We ran derived from HSE06 and from an estimate of the branch point (r2SCAN) on Al₂InN₃ [Cmc2₁] and found that its shifted CNL position E_CNL − E_C is -0.77 eV. When Ge₄Te₃Se [P2/c] is calculated with derived from HSE06 and from an estimate of the branch point (r2SCAN+rVV10), the shifted CNL position E_CNL − E_C is -0.95 eV. We ran derived from HSE06 and from an estimate of the branch point (r2SCAN) on Ga₄Ba₃O₉ [P1̄] and found that its shifted CNL position E_CNL − E_C is -1.435 eV. We ran derived from HSE06 and from an estimate of the branch point (r2SCAN) on Sn₂Ba₃O₇ [I4/mmm] and found that its shifted CNL position E_CNL − E_C is -0.373 eV. We ran derived from HSE06 and from an estimate of the branch point (r2SCAN) on Zn2PN3 [Cmc21] and found that its shifted CNL position E_CNL − E_C is -1.804 eV. We ran derived from HSE06 and from an estimate of the branch point (r2SCAN+rVV10) on In₂SbP [I4̄2d] and found that its shifted CNL position E_CNL − E_C is -0.391 eV. We ran derived from HSE06 and from an estimate of the branch point (r2SCAN+rVV10) on In3AsP2 [Cc] and found that its shifted CNL position E_CNL − E_C is -0.434 eV.